HfTi$_3$O$_8$ (P$\bar{4}$m2) / CHGNet 0.3.0 (machine-learned potential) / volume 10.6 Å³ per atom
MgAl$_2$O$_4$ (Imma), +1.2% biaxial strain in the (010) plane / DFT-PBE / lattice constant a 5.777 Å / lattice constant b 5.742 Å / lattice constant c 8.219 Å / density 3.466 g/cm³ / mean distance to the nearest neighbour 1.871 Å / shortest distance from O to its first shell of neighbours 1.800 Å [expt.: unstrained MgAl2O4 (spinel): density 3.56 g/cm³ (fused grain, 70.6% Al2O3, 28.8% MgO)]
Li$_3$Ag (Fm$\bar{3}$m) / MACE-MPA-0 (machine-learned potential) / bulk modulus 21 GPa
CrSe2 (P-3m1) / rVV10 (remark: without LO-TO splitting) / highest zone-center phonon frequency 245 cm⁻¹
sulvanite-type Cu$_3$TaSe$_4$ (P$\bar{4}$3m) / PET-MAD-S 1.6 (machine-learned potential) / volume 22.8 Å³ per atom
ZrP (Fm$\bar{3}$m) / DFT (LDA) (remark: without LO-TO splitting) / highest zone-center phonon frequency 340 cm⁻¹
SrAl2Si2 (P-3m1) / PW91 / density of states within about 0.2 eV of the Fermi level 0.132 states/eV per atom
AlB2As3 (P-3m1) / PBEsol+D3(BJ) / density of states within about 0.4 eV of the Fermi level 0.333 states/eV per atom
GdPtHgMg (F$\bar{4}$3m), at 3 GPa / DFT-r2SCAN / density of states within about 0.2 eV of the Fermi level 0.531 states/eV per atom / spin polarisation near the Fermi level -0.64 % / largest spin moment on one atom 7.078 μB
CuZn$_2$O$_3$ (R3), at 5 GPa / LAK / volume 11.8 Å³ per atom
CoPtNi$_6$ (Pmm2) / DFT (LDA) / net magnetic moment 0.71 μB per atom
LiAg$_2$Cd (Fm$\bar{3}$m), on the lattice of ScAg2Cd / PET-OMAD-S (machine-learned potential) (remark: without LO-TO splitting) / highest zone-center phonon frequency 272 cm⁻¹
KLaRu$_2$O$_6$ (P4/mmm) / DFT-PBE / volume 12.4 Å³ per atom
BaAuBi (P63/mmc), on the lattice of BaAgBi / DFT-PBEsol / mean distance to the nearest neighbour 3.109 Å / mean distance from the Au site to its 3 nearest neighbours 2.841 Å
Fe$_2$Co$_3$Pt$_3$ (P$\bar{4}$m2), +2.4% uniaxial strain along [001] / DFT-PBE / lattice constant a 3.711 Å / lattice constant c 7.667 Å / density 13.74 g/cm³ / mean distance to the nearest neighbour 2.616 Å / shortest distance from Co to its first shell of neighbours 2.611 Å / longest distance from Co to its first shell of neighbours 2.720 Å
CrSbCl (P3m1) / r2SCAN+rVV10 (remark: not the ground state) / density of states within about 0.2 eV of the Fermi level 0.481 states/eV per atom / mean Fermi velocity 3.328 10⁵ m/s / spin polarisation near the Fermi level 58.64 % / largest spin moment on one atom 3.670 μB